Pd3Se2 (No. 155) by SevenNet-l3i5 (machine-learned potential) → bulk modulus 70 GPa
ordered Hf0.2Ti0.8W (No. 123) by SevenNet-0 (machine-learned potential) → bulk modulus 205 GPa
IrRuNi4Al6 (No. 107) by PET-OMat-S (machine-learned potential) → bulk modulus 175 GPa
MnCoSe2 (No. 115) by rVV10 (remark: doubtful) → bulk modulus 33 GPa
SrNiSeO6 (No. 149) by MACE-MPA-0+D3(BJ) (machine-learned potential) → bulk modulus 111 GPa
CsRbH2Cl4 (I422) by MACE-MPA-0 (machine-learned potential) → bulk modulus 14 GPa
D03 Fe3Ge by MACE-MPA-0 (machine-learned potential) → bulk modulus 187 GPa
Mn2Fe3Ge (No. 194) by PET-OMat-S (machine-learned potential) → bulk modulus 187 GPa
WCr2PtN (No. 123) by MACE-MPA-0 (machine-learned potential) → bulk modulus 250 GPa
AlTe (No. 225), fixed InTe cell by r2SCAN → bulk modulus 21 GPa
MnRhCoGe (No. 216) by r2SCAN → bulk modulus 196 GPa
CaPt2GeSi (No. 129) by PBEsol → bulk modulus 129 GPa
B1 NpS by LDA → bulk modulus 119 GPa
HfFeBC (P4/nmm) by PBEsol (remark: not the ground state) → bulk modulus 251 GPa
CoIrAgCu (Pmm2) by SevenNet-0 (machine-learned potential) → bulk modulus 160 GPa
VGe (P213) by r2SCAN → bulk modulus 168 GPa